Computed values

With MS2, we obtain for a neutral Sb-on-P antisite in Al3P2Sb (Imm2) (54-atom cell, from the pure elements) (remark: doubtful: it includes the strain energy of another functional's geometry) a formation energy of 1.3 eV. With PBEsol, we obtain for V_Sr⁰ in Ga₄ZnAu₃Sr₂ (P-4m2) (40-atom cell, from the pure elements) a formation energy of 3.5 eV. Calculations on V_Te⁰ (site 2 of 2) in La₈GeTe₄S₃ (R-3m) (32-atom cell, from the pure elements) with r2SCAN yield a formation energy of 4.4 eV. Calculations on V_O⁰ (site 1 of 4) in monazite-type calcium sulfate (P2₁/c) (24-atom cell, from the pure elements) with SevenNet-l3i5 (machine-learned potential) yield a formation energy of 2.9 eV.